Computed values

According to r2SCAN, B33 HfPt has a temperature derivative of thermal pressure in the a direction at 300 K of 4.7 MPa/K, a compressive thermal stress along b per unit temperature rise in a fixed cell at 300 K of 3.3 MPa/K and a thermal pressure coefficient along the c axis at 300 K of 5.1 MPa/K.

At the r2SCAN level, Zr<sub>2</sub>Sb (I4/mmm) shows a Zr-projected ⟨ω<sub>ph</sub>⟩ of 152 cm-1 and a Sb-projected ⟨ω<sub>ph</sub>⟩ of 143 cm-1.

At the r2SCAN with spin–orbit coupling level, hole transport in BaTiF<sub>6</sub> (R-3m) shows a S at carrier concentration 1e+18 cm⁻³ and T = 900 K of 800 uV/K, a S at carrier concentration 1e+19 cm⁻³ and T = 900 K of 602 uV/K, a S at carrier concentration 1e+20 cm⁻³ and T = 900 K of 404 uV/K and a S at carrier concentration 1e+21 cm⁻³ and T = 900 K of 210 uV/K.

At the r2SCAN level, SrCuAs (P6<sub>3</sub>/mmc) shows a Sr-projected ⟨ω<sub>ph</sub>⟩ of 115 cm-1, a Cu-projected ⟨ω<sub>ph</sub>⟩ of 134 cm-1 and an As-projected ⟨ω<sub>ph</sub>⟩ of 151 cm-1.

At the r2SCAN+U level, HfVSi<sub>2</sub>O<sub>7</sub> (C2) (at T = 300 K) shows a cubic force at classical thermal amplitudes (% of harmonic) of 14, a 4ph percentage of the scattering rate of heat-carrying modes of 14 and a percentage contribution of tunneling to thermal conductivity of 4.

According to r2SCAN with spin–orbit coupling, holes in CuAlZrS4 (Imma) (remark: The undoped crystal's own electrons and holes change the coefficient by 10 μV/K or more up to 10¹⁸ per cm³ at 300 K, up to 10¹⁹ at 600 K and up to 10²⁰ at 900 K, and the second set's often at heavier doping and lower temperature too. Those values, of which some even have their sign reversed, hang on the gap, and on giving electrons and holes the same relaxation time. r2SCAN usually makes a gap too narrow. HSE06 gives these bands a gap of 0.86 eV) has a max. power factor/τ (T = 300 K) of 15 ×10¹⁰ W/(m K² s), a max. power factor/τ (T = 600 K) of 34 ×10¹⁰ W/(m K² s) and a max. power factor/τ (T = 900 K) of 48 ×10¹⁰ W/(m K² s).

At the r2SCAN+U and HSE06 level, Y<sub>3</sub>MnO<sub>7</sub> (C222<sub>1</sub>) shows a frequency of the strongest IR mode of 425 cm-1, a band strength A of the most intense IR absorption of 1637 km/mol, an IR intensity summed over all modes of 10280 km/mol and a largest ω<sub>LO</sub> among the polar modes of 706 cm-1.

According to r2SCAN+rVV10, GeTaF<sub>7</sub> (P2<sub>1</sub>) has a calculated lowest direct bandgap including spin-orbit interaction of 4.79 eV.

According to r2SCAN, Sc<sub>3</sub>Cu<sub>3</sub>GeSi<sub>2</sub> (P-62m) has a high-energy cut-off of the phonon spectrum of 48 meV.

At the r2SCAN level, Cu<sub>2</sub>O (Fd-3m) shows a largest ω<sub>LO</sub> among the polar modes of 699 cm-1.

At the r2SCAN level, DyCoIn5 (P4/mmm) shows a Δa/a (%) per 1% ΔV/V of 0.34 and a % change in c per 1% change in cell volume of 0.31.

At the r2SCAN+rVV10 and r2SCAN level, ZnBeTe<sub>2</sub> (Cm) shows an elastic stiffness constant C<sub>11</sub> of 111 GPa, an elastic stiffness constant C<sub>12</sub> of 25.1 GPa, an elastic stiffness constant C<sub>13</sub> of 33.1 GPa, an elastic stiffness constant C<sub>22</sub> of 104 GPa, an elastic stiffness constant C<sub>23</sub> of 38.5 GPa and an elastic stiffness constant C<sub>33</sub> of 100 GPa.